Simulation summary

crystal	system	functional	remark	result
amorphous InGaZnO4 of low density (4.75 g/cm³)	O atom (bonded to 3 In; 3.75 Å from the defect) at interstitial H (charge -1; as a hydroxyl; nearest metals Zn at 2.4 Å, In at 2.7 Å, In at 2.8 Å, Zn at 2.9 Å and In at 2.9 Å)	LAK on r²SCAN geometries	such values missed their lab check; a learned potential made the glass; metals trap two of the electrons, and in HSE06 such forms are almost never as stable as charge +1; includes a lasting rearrangement of the glass	quadrupole coupling C_Q of ¹⁷O 4.54 MHz
elementary step CHCHCHC* + * → CHCHC* + CH* on Pt(111)	-	RPBE//rev-vdW-DF2	not checked against measurements	reaction energy (each species adsorbed separately) 0.04 eV
bare W(110)	TaCl5 adsorbed, 1.13 nm² cell, gas at 10 Pa	transition-state theory on optB88-vdW//r²SCAN+rVV10	not checked against measurements	log10 of the equilibrium fractional coverage by the intact molecule, ignoring reactions (250 °C) 0.0
Sn on Si's site in free-standing monolayer MoSi2N4	-	r²SCAN+rVV10	not checked against measurements	formation energy when neutral (from α-Sn and diamond-structure Si) 4.30 eV
Ru(dmbd)(CO)3 adsorbed on Ru(10-11)	dmbd: 2,3-dimethylbutadiene	r²SCAN+rVV10//rev-vdW-DF2	the same calculation in rev-vdW-DF2 missed its lab check; some starts fell apart, so it may be short-lived	adsorption energy (negative if bound) -5.17 eV; formation energy (against Ru(s), CH4(g), H2O(g) and H2(g)) 7.48 eV
the reaction Ni(CH2CHCH)(Cp)* → Ni(Cp)* + CH2CHCH* on Ni(111)	-	r²SCAN+rVV10//rev-vdW-DF2	this method puts whole depositions too far uphill	reaction energy (each species adsorbed separately) 0.16 eV
the reaction IrF6* → IrF5* + F* on Ir(111)	-	optB88-vdW//rev-vdW-DF2	the same calculation in rev-vdW-DF2 missed its lab check	activation barrier from the adsorbed reactant 0.18 eV; energy of the transition state relative to the gas-phase reactant -2.34 eV
amorphous Ga2O3	Ga atom (neighbours O at 1.83, 1.86, 1.86 and 1.87 Å; nearest metal Ga at 3.05 Å; 4.07 Å from the defect) at an O vacancy (charge +1; the missing O was bonded to 3 Ga; nearest metals Ga at 1.7 Å, Ga at 1.9 Å, Ga at 2.4 Å, Ga at 3.3 Å and Ga at 3.6 Å)	LAK on r²SCAN geometries	not checked against measurements; a learned potential made the glass; the isotropic part lacks core polarization; this form is never the stable one in HSE06	isotropic ⁶⁹Ga hyperfine coupling 85.7 MHz; principal ⁶⁹Ga hyperfine value (smallest in size) 82.6 MHz; principal ⁶⁹Ga hyperfine value (middle in size) 82.8 MHz; principal ⁶⁹Ga hyperfine value (largest in size) 91.7 MHz
the reactant complex of the gas-phase ligand exchange Ni(acac)2 + BH3 → NiH(acac) + BH2OC(CH3)(CHC(CH3)(O))	triplet; acac: acetylacetonate	ωB97X-D3(BJ)	-	Ni-B distance (additional bond between the two reactants) 2.78 Å; Ni-B Mayer bond order (additional bond between the two reactants) 0.16; C-B distance (additional bond between the two reactants) 1.71 Å; C-B Mayer bond order (additional bond between the two reactants) 0.72; total Hirshfeld charge on the first reactant's atoms 0.33 e; net spin population on the first reactant's atoms 1.95
SiH4 adsorbed on hydroxylated wurtzite ZnO(10-10), with 3.0 terminal OH, 3.0 bridging OH and 3.0 H2O per nm²	coverage 0.75 per nm², intact	RPA+rSE@PBEsol//r²SCAN+rVV10	not checked against measurements	adsorption energy (negative if bound) -0.28 eV
the first transition state in the aqueous cleavage of the Si-N bond of Si(NHSiH3)3-NH2 (a cluster model of silicon nitride) by water (helped by acetic acid)	3 further explicit waters, etchant at 1 mol/L, associative path; at this point: Si-O forms	ωB97M-V/SMD//B3LYP-D4	-	Si-N Wiberg bond order (bond to the leaving group) 0.49; intrinsic atomic orbital charge on the central Si 1.73 e; intrinsic atomic orbital charge on the leaving N -0.77 e; Si-O Wiberg bond order (forming bond) 0.21
GaN	W_i migration, path: the lowest for long-range travel within one plane, charge +3	HSE06 hybrid DFT	the supercell may bias an open shell's anisotropy; not checked against measurements	slope of the migration barrier with tensile biaxial strain in the (001) plane -53 meV/%; slope of the migration barrier with tensile strain under uniaxial stress along [100] (minimum over orientations) -75 meV/%; slope of the migration barrier with tensile strain under uniaxial stress along [100] (maximum over orientations) 49 meV/%